Calculated properties

Compound, Space group, Functional, Remark, Result
trigonal Br6CaCeRb, P-31c, r2SCAN+U, -, 4p-projected electron count per Rb site in the occupied bands 6.0; Rb 4p-band center vs. VBM (occupied states) -10.28 eV; 5d-projected electron count per Ce site in the occupied bands 1.6; 4f-projected electron count per Ce site in the occupied bands 1.2; Ce 4f-band center vs. VBM (occupied states) -0.14 eV; 4p-projected electron count per Br site in the occupied bands 5.6
hexagonal AsCsNaRb, P63mc, r2SCAN+rVV10 shifted to the HSE06 gap, -, refractive index at 589 nm (E ⊥ c) 3.30; c-axis refractive index at 589 nm 3.16
orthorhombic CrCuHfS4, Imma, r2SCAN shifted to the HSE06 gap, -, "theoretical absorption onset relative to the band gap 0.06 eV; E_onset (direct absorption, α = 10/μm) 2.13 eV; absorption coefficient at 589 nm from direct transitions 9.6 per μm; maximum theoretical PV efficiency for a 0.5-micrometer-thick absorber (direct absorption only) 30.5 %"
trigonal P2Pt2SrY, P-3m1, DFT-r2SCAN, -, 400–700 nm absorption cross section per volume of a sphere in water in the small-particle limit 25 μm²/μm³; 700–1350 nm absorption cross section per volume of a sphere in water in the small-particle limit 5.7 μm²/μm³
orthorhombic Ba2GePt8, Amm2, DFT-r2SCAN, -, EFG V_zz (Ba) 5.38 ×10²¹ V/m²; η of the EFG at Ba 0.39; magnitude of e²qQ/h at the Ba site 30.7 MHz; highest zero-field quadrupole resonance frequency of the Ba nuclei 15.7 MHz; EFG V_zz (Ge) -7.02 ×10²¹ V/m²; η of the EFG at Ge 0.52
Sm2InGe2, P4/mbm, DFT-r2SCAN, "metallic, and in good metals electrons carry most of the heat", electronic contribution to the thermal conductivity at 300 K (Wiedemann–Franz law) 14 W m-1 K-1; ratio of bulk to shear moduli (K/G) 1.84; longitudinal sound velocity 3.96 km s⁻¹; speed of sound (transverse waves) 2.22 km s⁻¹; average acoustic velocity 2.47 km s⁻¹; Debye temperature (Θ_D) 256 K; minimal lattice thermal conductivity (k_min) 0.56 W m-1 K-1
tetragonal Cr2Si2Sm, I4/mmm, DFT-r2SCAN, -, g(E_F) 0.42 per eV per atom
La2AgGa7, P-4m2, DFT-r2SCAN, -, rigidity modulus 39.7 GPa; elastic modulus 102 GPa; lateral contraction ratio ν 0.28; calculated density 7.11 g/cc; modulus of hydrostatic compression 77.3 GPa; A_U 0.13